Simulation summary

Y4SbAsSe2 [P2/m], Ge substituting for Sb, 1 in 4 | r2SCAN+SOC (remark: doubtful: it includes the strain energy of another functional's geometry) | ΔE_sub -0.04 eV
RuCo2Ni [P3m1], neutral point defect Ru_{Co} (next to 9 Co and 3 Ni), 36-atom cell | r2SCAN | density of electronic states g(E) within roughly 0.4 eV on either side of the Fermi level 1.050 states/eV per atom | spin polarisation of the electronic states near the Fermi level -28.84 % | max. atomic spin moment ms 1.990 Bohr magnetons
Heusler ZrNi2Ga [Fm-3m], (110) surface, 8.5 Å film | rev-vdW-DF2 (remark: doubtful: it includes the strain energy of another functional's geometry) | surface energy σ 1.78 J m-2
Ag8Ge [I4/mmm] | PBEsol | lowest optical phonon frequency at Γ (imaginary shown as negative) 82.25 1/cm
Ca2SnS4 [Ama2], neutral point defect S_{i}, 28-atom cell, from the pure elements | r2SCAN | formation energy E_f 0.74 eV
Pd2AlS3 [Cm] | r2SCAN | reflectance R at λ = 589 nm 45.88 % | refractive index at 589 nm 2.794 | extinction coefficient κ (λ = 589 nm) 2.501 | refractive index at 193 nm 2.203 | extinction coefficient κ (λ = 193 nm) 1.219
Cu4TlS3 [P4/mmm], neutral point defect V_{S} (8-fold site), 32-atom cell, from the pure elements | PBEsol | formation energy E_f 2.14 eV
anticotunnite lithium oxide, (010) slab, 4.6 Å film | r2SCAN | surface energy σ 0.90 J m-2
MgWRh2 [P4/mmm], (110) slab, 6.1 Å film | LDA | surface energy σ 2.49 J m-2
half-Heusler TiIrAs [F-43m] | SevenNet-l3i5+D3(BJ) (machine-learned potential) | GH 34.72 GPa | E_Hill 97.41 GPa | C11 185.0 GPa | C12 158.2 GPa | C44 64.22 GPa | polycrystalline Poisson's ratio ν (Hill average) 0.403
CuInAl [Ima2] | LDA | density of electronic states g(E) within roughly 0.4 eV on either side of the Fermi level 0.347 states/eV per atom
Pt2Ge [P31m], Na substituting for Ge (site 1 of 2), 1 in 9 | r2SCAN+SOC | density of electronic states g(E) within roughly 0.4 eV on either side of the Fermi level 0.392 states/eV per atom
Ga3As2Sb [P-4m2] | r2SCAN | lattice constant a 4.123 Å | unit-cell parameter c 17.45 Å
LaTl5Te4 [C2/m], (010) slab, 4.6 Å film | HSE06 | calculated bandgap 1.99 eV
Ta3Nb3Mo2 [R-3m] | HSE06 | K0 212 GPa
Au6In3Sb2 [P21/c], (001) surface, 9.8 Å film | HSE06 (remark: doubtful: the cells may differ in a second way, such as a distortion that only some of them made, so their differences needn't come from the stated change) | density of electronic states g(E) within roughly 0.2 eV on either side of the Fermi level 0.325 states/eV per atom
Zr2Co3Al [P6_3/mmc] | EAM (force field) | volume per atom 15.1 Å³/atom
TiNb2Mo [Fm-3m], (110) slab, 6.8 Å film | SG4 (remark: doubtful: it includes the strain energy of another functional's geometry) | surface energy σ 2.47 J m-2
MgHgS2 [R-3m] | TASK | calculated direct band gap 3.129 eV
Ca2Nb2O7 [Fd-3m], Cu substituting for Ca, 1 in 8 | PBEsol | ΔE_sub 6.46 eV
WTiSiGe3 [C2], (100) slab, 4.2 Å film | PBEsol | work function Φ 4.64 eV
Ni3Al2 [Fdd2], (100) surface, 6.3 Å film | r2SCAN | density of electronic states g(E) within roughly 0.2 eV on either side of the Fermi level 0.635 states/eV per atom
LaYSbBi [R3m] | LDA (remark: doubtful: it includes the strain energy of another functional's geometry) | heat of formation -1.12 eV atom⁻¹
Co2ZrSi2 [I4/mmm], point defect Mg_{Co}, 1 in 10 | LDA (remark: doubtful: it includes the strain energy of another functional's geometry) | ΔE_sub 2.67 eV
TaRuRhGe [I-4m2], (100) slab, 4.0 Å film | r2SCAN+D3(BJ) | density of electronic states g(E) within roughly 0.2 eV on either side of the Fermi level 0.576 states/eV per atom
NbReS4 [P-1] | PET-OMAD-S (machine-learned potential) (remark: doubtful: it includes the strain energy of another functional's geometry) | heat of formation -0.83 eV atom⁻¹
MgZn2SSe2 [P3m1], (11-20) surface, 8.0 Å film | LDA | CBM depth below vacuum 4.01 eV
Li2BaCd2Ge2 [R-3m], (10-11) slab, 11.7 Å film | HSE06 | calculated bandgap 0.00 eV
MnFe2F8 [I-42m], (101) slab, 8.7 Å film | HISS (remark: not the ground state) | calculated bandgap 3.56 eV
ordered Hf4Al0.5Ga0.5GeB2 [Imm2] | PBEsol | heat of formation -0.52 eV atom⁻¹
SrMgSi [Pnma], (100) slab, 7.7 Å film | r2SCAN | mean nearest-neighbour (NN) spacing 2.850 Å | extent of the slab's atomic coordinates along the surface normal 8.497 Å | minimum nearest-neighbour distance 2.552 Å
SrTi4O8 [R-3m], Y substituting for Sr, 1 in 4 | LDA | density of electronic states g(E) within roughly 0.4 eV on either side of the Fermi level 0.583 states/eV per atom